Simulation summary

crystal, space group, case, method, remark, result
SrHBr2, Pm, -, r2SCAN, -, mass per unit volume 3.872 g/cc; mean nearest-neighbor separation 2.422 Å; a-axis length 5.935 Å; length of lattice vector b 4.706 Å; c 8.073 Å; angle between the a and c axes of the conventional cell 109.1 deg
MgLaSc2Pd4, R-3m, "(11-20) surface, 11.4 Å film", r2SCAN, -, computed band gap Eg 0.00 eV
SnAg2Mg, P4/mmm, "neutral Sn-on-Ag antisite, relative to the pure elements, supercell of 32 atoms", r2SCAN+SOC, doubtful: it includes the strain energy of another functional's geometry, defect formation energy 0.79 eV
MnS2, P63mc, "sheet, 2 layers", r2SCAN+rVV10, -, cleavage energy 0.34 J/m^2